gas-phase insertion TiCpCl3 + SiH2 → Ti(SiH2Cl)CpCl2
functional: r2SCAN-D4//ωB97X-D3(BJ)
remark: the same calculation in ωB97M-V missed its lab check on transition metals' reaction enthalpies
enthalpy of reaction at 298 K: -196.2 kJ mol⁻¹

the gas-phase ligand exchange RuCl4 + SiH3N(CH3)2 → Ru(N(CH3)2)Cl3 + SiH3Cl
functional: r2SCAN-D4//ωB97X-D3(BJ)
remark: not checked against measurements; a ground state's spin is unsure
enthalpy of reaction at 298 K: -81.0 kJ mol⁻¹

the gas-phase protolysis CoCp2 + HCl → CoCpCl + CpH
functional: ωB97M-V//ωB97X-D3(BJ)
remark: this method missed its lab check on transition metals' reaction enthalpies
enthalpy of reaction at 298 K: -6.3 kJ mol⁻¹
molar Gibbs energy change on reaction at 100 °C and a pressure of 1 bar: -26.0 kJ mol⁻¹
molar Gibbs energy change on reaction at 200 °C and a pressure of 1 bar: -30.9 kJ mol⁻¹
molar Gibbs energy change on reaction at 300 °C and a pressure of 1 bar: -35.6 kJ mol⁻¹
molar Gibbs energy change on reaction at 400 °C and a pressure of 1 bar: -40.1 kJ mol⁻¹

gas-phase abstraction Pt(CH3)2(cod) + OH → Pt(cyclo[CH2CH2CHCHCH2CHCHCH])(CH3)2 + H2O, cod: 1,5-cyclooctadiene
functional: ωB97M-V//ωB97X-D3(BJ)
remark: this method missed its lab check on transition metals' reaction enthalpies
enthalpy of reaction at 298 K: -115.9 kJ mol⁻¹
molar Gibbs energy change on reaction at 100 °C and a pressure of 1 bar: -123.7 kJ mol⁻¹
molar Gibbs energy change on reaction at 200 °C and a pressure of 1 bar: -125.8 kJ mol⁻¹
molar Gibbs energy change on reaction at 300 °C and a pressure of 1 bar: -128.0 kJ mol⁻¹
molar Gibbs energy change on reaction at 400 °C and a pressure of 1 bar: -130.2 kJ mol⁻¹

gas-phase reaction AlH2(NEtMe) → AlH2(NHMe) + C2H4
functional: ωB97M-V//PBE0-D3(BJ)
remark: not checked against measurements
reaction enthalpy at 298 K: 75.3 kJ mol⁻¹
ΔGr at 298 K and 1 bar: 29 kJ mol⁻¹
ΔGr at 500 K and 1 bar: -4 kJ mol⁻¹
ΔGr at 700 K and 1 bar: -36 kJ mol⁻¹

gas-phase reaction PtF3 → PtF2 + F
functional: r2SCAN+rVV10//PBE0-D3(BJ)
remark: not checked against measurements; spin-orbit coupling is treated only roughly
reaction enthalpy at 298 K: 237.6 kJ mol⁻¹

gas-phase silylation reaction CuCl + SiHCl₃ → Cu(SiCl₃) + HCl
functional: PBE0-D3(BJ)//ωB97X-D3(BJ)
remark: not checked against measurements
enthalpy of reaction at 298 K: 41.9 kJ mol⁻¹

gas-phase reaction In(OEt)3 + H2O → In(OH)(OEt)2 + EtOH
functional: PBE0-D3(BJ)
remark: not checked against measurements
reaction enthalpy at 298 K: 1.6 kJ mol⁻¹
entropy of reaction at 298 K and 1 bar: 26 J/(mol K)

gas-phase reaction BEt3 + H2O → BEt2(OH) + C2H6
functional: ωB97M-V//PBE0-D3(BJ)
reaction enthalpy at 298 K: -133.3 kJ mol⁻¹
ΔGr at 298 K and 1 bar: -136 kJ mol⁻¹
ΔGr at 500 K and 1 bar: -138 kJ mol⁻¹
ΔGr at 700 K and 1 bar: -139 kJ mol⁻¹

gas-phase oxidative addition Ru(PhEt) + SiH4 → RuH(PhEt)(SiH3), PhEt: ethylbenzene
functional: r2SCAN-D4//ωB97X-D3(BJ) (ωB97X-V for some structures)
remark: the same calculation in ωB97M-V missed its lab check on transition metals' reaction enthalpies
enthalpy of reaction at 298 K: -200.0 kJ mol⁻¹

gas-phase reaction SiBr(CH3)3 → SiBr(CH3)2 + CH3
functional: RPBE//PBE0-D3(BJ)
remark: not checked against measurements
reaction enthalpy at 298 K: 334.6 kJ mol⁻¹

the gas-phase reaction Se(SiMe3)2 + NH3 → Se(SiMe3)(NH2) + SiHMe3
functional: ωB97M(2)//PBE0-D3(BJ)
remark: not checked against measurements
reaction enthalpy at 298 K: 168.8 kJ mol⁻¹